Calculated properties

Within PBEsol, MoPdW2 (P4/mmm) is found to have a ρλ perpendicular to the c-axis of 8.892 10⁻¹⁶ Ω m² and a (ρλ)_c of 7.002 10⁻¹⁶ Ω m².
TiO2(B) (C2/m) (+1.5% uniaxial strain along [001], other dimensions held) was studied in PBEsol, where its lowest optical phonon frequency at Γ (imaginary shown as negative) equals 125.6 cm-1, its ⟨ε_∞⟩ equals 6.067 and its orientationally averaged refractive index in the long-wavelength limit equals 2.463. Experimentally, unstrained TiO2 (phase not stated) has a refractive index of 2.7. Experimentally, unstrained TiO2 (rutile, P42/mnm) has an electronic permittivity of 7 (single crystal, direction not clearly stated).
AlC2KO6 (R-3) was studied in PBEsol, where its elastic stiffness constant C33 equals 59.57 GPa, its elastic stiffness constant C44 equals 20.73 GPa, its ν_VRH equals 0.258, its longitudinal wave velocity of the polycrystalline aggregate equals 6.508 km s⁻¹, its polycrystalline transverse sound velocity equals 3.717 km s⁻¹ and its Debye temperature from elastic constants equals 546.3 K.
Within PBE0, Ba2ZnTe2F2 (P-4m2) is found to have a volume per atom of 27.0 Å3/atom.